First-principles data

HSE06 on r2SCAN geometries gives an O atom (bonded to 3 In; to 4 In without the defect; 1.80 Å from the defect) at interstitial H (charge +1; as a hydroxyl; nearest metals In at 2.7 Å, In at 2.8 Å, In at 2.8 Å, In at 3.0 Å and In at 3.0 Å) in amorphous In-Ga mixed oxide with a molar In-to-Ga ratio of 3:1 (remark: such values missed their lab check; a learned potential made the glass; includes a lasting rearrangement of the glass) a quadrupole coupling C_Q of ¹⁷O of 4.81 MHz. ωB97M-V//r2SCAN+rVV10 predicts that the etch step *Hf + *OH + HF(g) + NH3(g) → *Hf-F + H2O(g) + NH3(g) (HF turning OH into H2O, with NH3 as the proton's relay) on hydroxylated monoclinic HfO2(-111), with 2.3 terminal OH, 2.3 bridging OH and 2.3 H2O per nm² (1.31 nm² cell) (remark: not checked against measurements; the product is barely a minimum) has a reaction energy (from the separated reactants to the adsorbed products, before desorption) of -1.96 eV. DFT-HSE06 gives Pt on Te's site in free-standing monolayer 2H-MoTe2 (remark: may be a broken-symmetry spin state; such sites, shapes and spins missed their lab check) a net spin moment (charge -1) of 1 μB and a net spin moment (charge -2) of 2 μB. r2SCAN ΔSCF on r2SCAN+rVV10 geometries gives a surface Zn atom (bonded to 4 O; 1.5 Å below the adsorbate-free surface's top heavy atom) beside the adsorbed product of the step O-H* + O-Mg(C5H5)* → (O)2Mg* + CpH (earlier: MgCp2 binds at O-H and loses Cp as CpH) on amorphous InGaZnO4 with 6.9 OH groups/nm² (adsorbed at an areal density of 0.86/nm²) (remark: its lab check passed, but had no case like this; one small patch, and a learned potential made the glass; the surface is metastable, as it has a lower form; its calibration, in a metal, may not carry over; the product may have lower forms) a core-level Zn 2p3/2 binding energy (from the vacuum level of the adsorbate-free surface, calibrated to one measured line) of 1025.95 eV. DFT-r2SCAN gives regular Hf–O bond near the interface between amorphous In2O3 and amorphous HfO2 on top of it (1.5 Å into the amorphous HfO2 from interface 2, total charge 0, reaction: among the atoms of Hf-O + H2, a step that breaks In-O, In-O, In-O, In-O, In-O, O-Hf and H-H and forms In-O, In-O, In-O, In-O, In-O, In-O, In-O, O-H and O-H) (remark: one path at one site in one model; a more direct path may be much lower; an end point may not be fully relaxed; may include a change elsewhere in the stack; more than one step, with one saddle converged; not checked against measurements) an energy of the transition state relative to the neutral site alone and H2 in the gas of 1.60 eV. RPBE//rev-vdW-DF2 gives the surface step BH2OC(CH3)(CHC(CH3)(O))* → BHOC(CH3)(CHC(CH3)(O))* + H* on the Ni(111) surface (remark: not checked against measurements) a reaction energy (each species adsorbed separately) of -0.55 eV. ωB97M-V//ωB97X-D3(BJ) predicts that the electron-impact fragmentation of SeO2(OH) gas into the positive ion SeO2⁺ and the negative ion OH⁻ (remark: not checked against measurements) has a thermochemical threshold energy at 0 K of 10.90 eV. r2SCAN+rVV10 on rescaled r2SCAN geometries gives a P interstitial defect in Rh [Fm-3m] (most favorable position, P 6-fold coordinated by Rh, with respect to P in gaseous P2) (remark: not checked against measurements) a solution energy (without zero-point energy) of -0.28 eV and a solution energy (with zero-point energy from r2SCAN) of -0.21 eV. LAK with a full core hole on r2SCAN geometries predicts that an O atom (neighbours Zn at 1.97 Å (which has 4 O), Zn at 2.01 Å (5 O), Zn at 2.05 Å (5 O), In at 2.10 Å (6 O)) in amorphous In-Ga-Zn-O (In:Ga:Zn = 1:3:6) (pristine, quenched model 1, 1 eV broadening, energies calibrated against the measured ZnO peak) (remark: not checked against measurements; a learned potential made the glass) has a peak cross-section of the O K-edge absorption (1st of 3 peaks) of 0.98 Mb, a peak cross-section of the O K-edge absorption (2nd of 3 peaks) of 0.71 Mb and a peak cross-section of the O K-edge absorption (3rd of 3 peaks) of 0.43 Mb. r2SCAN+rVV10 gives the reaction Si3H8(g) + H* → SiH3* + Si2H6(g) (exchange with a surface group; the molecule's Si atom gives one of its own H atoms to the leaving group, and takes the surface's) at a surface Si atom on H-covered Si(001)-2×1, strained by −1.5% in its plane (2.29 nm² cell) a lower bound on the transition state's imaginary frequency of 46 cm-1. DD-r2SCAN gives a Cd–vacancy defect pair (Cd_Ga–V_N) in GaN (net spin moment: 0 μB for charge +2, 1 μB for charge +1) (remark: one charge is never the lowest (negative U); from an extrapolated curve; such barriers missed their lab check, and real ones can be far lower) a classical capture barrier from the configuration-coordinate curves (electron capture at charge +2) of 0.97 eV. transition-state theory on optB88-vdW//r2SCAN+rVV10 predicts that the reaction [C2H3O2]* + MoCp2H2 → H* + [C2H3O2]MoH(C5H5)2* (MoCp2H2 = bis(cyclopentadienyl)dihydridomolybdenum) at a full inhibitor layer of acetic acid (bound by AcOH + OH* → C2H3O2* + H2O; 5.4 per nm²), less one molecule per cell, on amorphous Al2O3 with 7.2 OH/nm² (1.11 nm² periodic slab, gas held at 10 Pa) (remark: not checked against measurements; from a constrained structure, not a true saddle; one patch of a glass that a learned potential made; the product can fall back, so it assumes a further step that takes 1 s; the reference layer relaxed to a lower form; the slab has a lower form; with estimated vibrations) has a log10 of the net rate per site in s⁻¹, ignoring competing reactions (150 °C) of -23.6, a log10 of the net rate per site in s⁻¹, ignoring competing reactions (250 °C) of -21.7 and a log10 of the net rate per site in s⁻¹, ignoring competing reactions (350 °C) of -20.5. CCSD(T)//PBE0-D3(BJ) gives the gas-phase reaction BMe3(NCMe) → BMe3 + MeCN (NCMe: acetonitrile) a bond dissociation enthalpy at 298 K of 16.1 kJ/mol. HSE06-D3(BJ) on r2SCAN+rVV10 geometries gives monolayer PtS2 on monolayer GaS in antiparallel AbbA BaC stacking (stacking written from the bottom layer up, anion sites capitalized, lattice mismatch fully accommodated by strain) (remark: not checked against measurements) an electrostatic potential step (vacuum above minus below) of -57.7 mV. DFT-HSE06 gives a Si–H defect pair (Si_N–H_i) in beta-N4Si3 (charge +1, spin 1/2, on the N site with 3 Si at a mean 1.74 Å, about Cs symmetry, nucleus: Si with 1 H at 1.47 Å and 3 Si at 2.19 to 2.36 Å, part of the defect and with the most spin) (remark: this charge is never the stable one; the isotropic part lacks core polarization) an isotropic ²⁹Si hyperfine coupling a of -273 MHz and an axial ²⁹Si hyperfine coupling b (A∥ = a + 2b) of -58.0 MHz. DFT-r2SCAN predicts that Cu diffusion via vacancies in CTi [Fm-3m] (occupying the C lattice site, associated with a missing C atom) (remark: this method missed its lab check) has an activation energy of diffusion at a fixed vacancy concentration of 2.61 eV. LAK on r2SCAN geometries predicts that an O atom (bonded to 1 In and 3 Zn; 2.74 Å from the defect) at an O vacancy (charge 0; the missing O was bonded to 1 In, 1 Ga and 2 Zn; nearest metals Zn at 1.5 Å, Ga at 1.7 Å, In at 1.9 Å, Zn at 2.6 Å and Zn at 3.6 Å) in amorphous In-Ga-Zn-O (In:Ga:Zn = 2:1:2) (remark: such values missed their lab check; a learned potential made the glass) has a quadrupole coupling C_Q of ¹⁷O of 2.07 MHz. DD-PBE0 on HSE06 geometries gives interstitial H in h-BN [P63/mmc] (at the measured lattice, charge 0, spin 1/2, about C3v symmetry, nucleus: B with 3 N at 1.44 to 1.45 Å, 2.43 Å from the atom with the most spin, mean of 3 alike) (remark: this charge is never the stable one) an isotropic ¹¹B hyperfine coupling a of -1.26 MHz, an axial ¹¹B hyperfine coupling b (A∥ = a + 2b) of 1.12 MHz, a quadrupole coupling eQVzz/h of ¹¹B of 3.74 MHz and a net spin on the atom (in its Voronoi cell) of 0.003 electrons. rev-vdW-DF2//r2SCAN+rVV10 gives the reaction O-H* + SiMe2(NMe2)2 → O-SiMe2(NMe2)* + HNMe2 (first ligand exchange) on amorphous SiO2 with 4.1 OH/nm² (1.45 nm² simulation cell) (remark: not checked against measurements; one patch of a glass that a learned potential made; other bonds change too) a reaction energy (from the separated reactants to the separated products) of -0.92 eV, a reaction energy (from the separated reactants to the adsorbed products, before desorption) of -1.69 eV and a desorption energy of the gaseous product of 0.77 eV. r2SCAN-D4//ωB97X-D3(BJ) gives the gas-phase dissociative ionization e⁻ + NiOBr → NiBr + O⁺ + 2 e⁻ (remark: not checked against measurements; the double hybrid and the other functionals disagree) a thermochemical threshold energy at 0 K of 17.87 eV. ωB97M-V/SMD//B3LYP-D4 gives the aqueous cleavage of the Si-O bond of Si(CH2Cl)(OH)2-OSiH3 (a cluster model of a low-k film or a silane's monolayer) by H3PO4 (3 added explicit waters, c(etchant) = 1 mol/L, along the associative path) (remark: this method missed its lab check; the change with temperature is unreliable) a Gibbs energy barrier at 80 °C (largest rise from the reactants or any minimum reached first) of 94.9 kJ/mol, a log10 of the Eyring rate per bond in s⁻¹ (80 °C, 1 mol/L of etchant) of -1.2, a Gibbs energy barrier at 160 °C (largest rise from the reactants or any minimum reached first) of 113.8 kJ/mol and a log10 of the Eyring rate per bond in s⁻¹ (160 °C, 1 mol/L of etchant) of -0.8. r2SCAN+rVV10 gives the reaction P-O + H2O → P-OH + H-O of one molecule with one P-O bond in Si28B6P4O75 model of BPSG with three B and two P for every 14 Si (at one 1.58 Å bond picked for a low transition state, with the attacked P bonded to 4 O, and the leaving O to 1 P and 1 Si at an angle of 131° to the bond, with the molecule beside it, before it reacts) (remark: the glass is a bond-switching model; other bonds change too) a Bader charge of the attacked P of 3.80 e, a Bader charge of the leaving O of -1.60 e, a Bader charge of the molecule's O of -1.40 e and a Bader charge of the transferred H of 0.67 e. PBEsol ΔSCF on HSE06 geometries predicts that a Hf atom (bonded to 7 O at 2.00 to 2.41 Å; 0.5 Å into the amorphous SiO2 from the SiO2/HfO2 interface nearest the channel's upper face) in a stack of HfO2/SiO2 on Si(001) (model 2) (remark: atoms' shifts narrowly missed their lab check; one small model of the interface; a final state kept from drawing electrons into an empty level; the frozen core made Hf's shifts 21% too large in test molecules; includes this model's interface dipole) has a core-level Hf 4f binding-energy shift (relative to the mean line inside the amorphous HfO2) of 1.00 eV, an initial-state part of the Hf 4f shift (relative to the mean line inside the amorphous HfO2) of 0.87 eV and a final-state (screening) part of the Hf 4f shift (relative to the mean line inside the amorphous HfO2) of 0.13 eV. DFT-r2SCAN gives an O–H defect pair (O_N–H_i) in AlN (charge 0, Cs symmetry, local vibrational mode: the 2nd highest of 3) a share of the mode's kinetic energy (on the defect's H) of 0.96 and an angle of the motion from the c axis (for the defect's H) of 78 degrees. vdW-DF2 gives pyridine adsorbed on bare NiSi(010), in the setting Pnma, whose b is the shortest axis (molecularly adsorbed at 0.89 per nm²) (remark: the thin slab distorts; the surface is metastable, as it has a lower form) a shortest bond from adsorbate N to surface Si of 1.82 Å. HISS predicts that O vacancy with added N near the amorphous HfO2/amorphous InGaZn4O7 interface (6.7 Å from interface 1 on the amorphous InGaZn4O7 side) (remark: one site in one model; shallow levels aren't counted; includes a wider rearrangement of the stack) has a stable charge with the Fermi level at the VBM of amorphous InGaZn4O7 of 3 e and a stable charge with the Fermi level at the CBM of amorphous InGaZn4O7 of -1 e. r2SCAN on HSE06 geometries gives an Au-on-Zn substitution in OZn (charge +2, spin 1/2, about Cs symmetry, nucleus: O with 1 Au at 2.03 Å and 3 Zn at 2.04 to 2.10 Å, 3.13 Å from the atom with the most spin) (remark: in a test radical the isotropic part was over 25% off the all-electron value) an isotropic ¹⁷O hyperfine coupling a of -2.96 MHz and an axial ¹⁷O hyperfine coupling b (A∥ = a + 2b) of -3.34 MHz. RPBE ΔSCF on r2SCAN+rVV10 geometries predicts that a surface Mo atom (bonded to H, O and 10 Mo; 1.1 Å below the adsorbate-free surface's top heavy atom) beside reacted GeH4 (split into GeH3 (on Mo) and H (on Mo)) on Mo(110) with one threefold-site O atom per two top-layer Mo atoms (2×1 periodicity) (adsorbed at an areal density of 0.89/nm²) (remark: its lab check passed, but had no case like this; other products may be lower) has a core-level Mo 3d5/2 binding energy (from the Fermi level, calibrated to one measured line) of 228.06 eV and a core-level Mo 3d5/2 binding-energy shift (relative to the substrate's own line) of 0.16 eV. binary-encounter-Bethe (BEB) theory on Hartree-Fock orbitals with an ωB97M-V threshold predicts that gaseous In(SH) (name: (sulfanyl)indium) (remark: not checked against measurements) has an electron-impact ionization rate coefficient (Maxwellian electrons, kT = 2 eV) of 6.7e-16 m³/s, an electron-impact ionization rate coefficient (Maxwellian electrons, kT = 3 eV) of 4.1e-15 m³/s, an electron-impact ionization rate coefficient (Maxwellian electrons, kT = 5 eV) of 2e-14 m³/s and an electron-impact ionization rate coefficient (Maxwellian electrons, kT = 10 eV) of 8e-14 m³/s. LAK on r2SCAN geometries predicts that a Ga atom (bonded to 4 O; 3.43 Å from the defect) at an O vacancy (charge +2; the missing O was bonded to 2 In, 1 Ga and 1 Zn; nearest metals In at 2.2 Å, Ga at 2.3 Å, In at 2.3 Å, Zn at 2.9 Å and Zn at 3.4 Å) in amorphous In-Ga-Zn-O (In:Ga:Zn = 2:1:3) (remark: such values missed their lab check; a learned potential made the glass; includes a lasting rearrangement of the glass; the sign means little, as η is near 1) has a quadrupole coupling C_Q of ⁷¹Ga of -17.8 MHz. RPBE on rescaled r2SCAN geometries gives a free-standing [100] nanowire (d = 0.46 nm) of Ta [Im-3m] (3-atom repeat unit) (remark: this method missed its lab check on elements' work functions) a work function of 3.53 eV. optB88-vdW//r2SCAN+rVV10 predicts that a full inhibitor layer of trimethoxy(phenyl)silane (bound by SiPh(OMe)3 → SiC9H13O3* + ½ H2) on clean (110) surface of tungsten (in-plane cell area 1.48 nm², areal density of 1.3 molecules/nm²) (remark: r2SCAN+rVV10 missed its lab check on layers' densities and losses; a molecule has in effect broken) has a mean reaction energy per molecule of -2.67 eV and a reaction energy of putting back the most weakly held molecule of -2.18 eV.